{"compound": "AgSnTlS₃", "space_group": "Cmcm, no. 63", "system": "+1.6% biaxial strain in the (001) plane, other dimensions held", "method": "DFT (r2SCAN)", "remark": "doubtful", "extinction coefficient at 589 nm": 0.541}
{"compound": "Pt₄NiCu₅", "space_group": "P4/mmm, no. 123", "system": "+2% biaxial strain in the (001) plane", "method": "DFT (r2SCAN)", "remark": "doubtful", "extinction coefficient at 589 nm": 3.568}